Computed values

[r2SCAN with spin–orbit coupling] Ba3SrY2Sb2O12 (#146), holes in the valence band: Seebeck coefficient at 900 K (doping 1e+18 per cm³) = 842 μV/K, Seebeck coefficient at 900 K (doping 1e+19 per cm³) = 644 μV/K, Seebeck coefficient at 900 K (doping 1e+20 per cm³) = 446 μV/K, Seebeck coefficient at 900 K (doping 1e+21 per cm³) = 248 μV/K
[HSE06 with spin–orbit coupling] MgHgSn2P4 (I-4), electrons: Seebeck coefficient at 900 K (doping 1e+18 per cm³) = -370 μV/K, Seebeck coefficient at 900 K (doping 1e+19 per cm³) = -192 μV/K, Seebeck coefficient at 900 K (doping 1e+20 per cm³) = -115 μV/K
[r2SCAN with spin–orbit coupling] Be4Si2O7(OH)2 (#36), electrons in the conduction band: Seebeck coefficient at 900 K (doping 1e+18 per cm³) = -554 μV/K, Seebeck coefficient at 900 K (doping 1e+19 per cm³) = -357 μV/K, Seebeck coefficient at 900 K (doping 1e+20 per cm³) = -172 μV/K
[HSE06 with spin–orbit coupling] huntite-type yttrium gallium borate, holes in the valence band: Seebeck coefficient at 900 K (doping 1e+18 per cm³) = 814 μV/K, Seebeck coefficient at 900 K (doping 1e+19 per cm³) = 616 μV/K, Seebeck coefficient at 900 K (doping 1e+20 per cm³) = 418 μV/K, Seebeck coefficient at 900 K (doping 1e+21 per cm³) = 217 μV/K
[r2SCAN with spin–orbit coupling] NaSr3NbO6 (R-3c), holes: Seebeck coefficient at 900 K (doping 1e+18 per cm³) = 859 μV/K, Seebeck coefficient at 900 K (doping 1e+19 per cm³) = 661 μV/K, Seebeck coefficient at 900 K (doping 1e+20 per cm³) = 462 μV/K, Seebeck coefficient at 900 K (doping 1e+21 per cm³) = 266 μV/K
[r2SCAN with spin–orbit coupling] SrBiSbO6 (#163), holes in the valence band (remark: The holes are so heavy that they may hop rather than move in bands, which the calculation assumes): Seebeck coefficient at 900 K (doping 1e+18 per cm³) = 865 μV/K, Seebeck coefficient at 900 K (doping 1e+19 per cm³) = 666 μV/K, Seebeck coefficient at 900 K (doping 1e+20 per cm³) = 468 μV/K, Seebeck coefficient at 900 K (doping 1e+21 per cm³) = 271 μV/K
[HSE06 with spin–orbit coupling] Sr2Zn2O2SeS (#156), electrons in the conduction band: Seebeck coefficient at 900 K (doping 1e+18 per cm³) = -478 μV/K, Seebeck coefficient at 900 K (doping 1e+19 per cm³) = -284 μV/K, Seebeck coefficient at 900 K (doping 1e+20 per cm³) = -116 μV/K
[r2SCAN with spin–orbit coupling] tetragonal PdO (P42/mmc), holes (remark: The undoped crystal's own electrons and holes change the coefficient by 10 μV/K or more up to 10²¹ per cm³ at 300 K, up to 10²¹ at 600 K and up to 10²¹ at 900 K, and the second set's often at heavier doping and lower temperature too. Those values hang on the overlap, and on giving electrons and holes the same relaxation time. r2SCAN can close a real gap): Seebeck coefficient at 900 K (doping 1e+18 per cm³) = 26 μV/K, Seebeck coefficient at 900 K (doping 1e+19 per cm³) = 27 μV/K, Seebeck coefficient at 900 K (doping 1e+20 per cm³) = 30 μV/K, Seebeck coefficient at 900 K (doping 1e+21 per cm³) = 58 μV/K
[r2SCAN with spin–orbit coupling] SrYAuTe3 (#11), holes in the valence band (remark: The undoped crystal's own electrons and holes change the coefficient by 10 μV/K or more up to 10¹⁸ per cm³ at 600 K and up to 10¹⁹ at 900 K, and the second set's often at heavier doping and lower temperature too. Those values hang on the gap, and on giving electrons and holes the same relaxation time. r2SCAN usually makes a gap too narrow. HSE06 gives these bands a gap of 0.79 eV): Seebeck coefficient at 900 K (doping 1e+18 per cm³) = 21 μV/K, Seebeck coefficient at 900 K (doping 1e+19 per cm³) = 308 μV/K, Seebeck coefficient at 900 K (doping 1e+20 per cm³) = 188 μV/K, Seebeck coefficient at 900 K (doping 1e+21 per cm³) = 57 μV/K
[r2SCAN with spin–orbit coupling] Cu2SiS3 (Imm2), holes (remark: The undoped crystal's own electrons and holes change the coefficient by 10 μV/K or more up to 10¹⁹ per cm³ at 600 K and up to 10²⁰ at 900 K, and the second set's often at heavier doping and lower temperature too. Those values, of which some even have their sign reversed, hang on the gap, and on giving electrons and holes the same relaxation time. r2SCAN usually makes a gap too narrow. HSE06 gives these bands a gap of 1.14 eV): Seebeck coefficient at 900 K (doping 1e+18 per cm³) = -141 μV/K, Seebeck coefficient at 900 K (doping 1e+19 per cm³) = -65 μV/K, Seebeck coefficient at 900 K (doping 1e+20 per cm³) = 240 μV/K, Seebeck coefficient at 900 K (doping 1e+21 per cm³) = 114 μV/K
[HSE06 with spin–orbit coupling] Cs2Se3 (#36), electrons in the conduction band: Seebeck coefficient at 900 K (doping 1e+18 per cm³) = -602 μV/K, Seebeck coefficient at 900 K (doping 1e+19 per cm³) = -404 μV/K, Seebeck coefficient at 900 K (doping 1e+20 per cm³) = -213 μV/K, Seebeck coefficient at 900 K (doping 1e+21 per cm³) = -57 μV/K
[r2SCAN with spin–orbit coupling] elemental phosphorus (#164), holes in the valence band (remark: The undoped crystal's own electrons and holes change the coefficient by 10 μV/K or more up to 10¹⁹ per cm³ at 600 K and up to 10²⁰ at 900 K, and the second set's often at heavier doping and lower temperature too. Those values, of which some even have their sign reversed, hang on the gap, and on giving electrons and holes the same relaxation time. r2SCAN usually makes a gap too narrow. HSE06 gives these bands a gap of 0.81 eV): Seebeck coefficient at 900 K (doping 1e+18 per cm³) = -126 μV/K, Seebeck coefficient at 900 K (doping 1e+19 per cm³) = -69 μV/K, Seebeck coefficient at 900 K (doping 1e+20 per cm³) = 200 μV/K, Seebeck coefficient at 900 K (doping 1e+21 per cm³) = 87 μV/K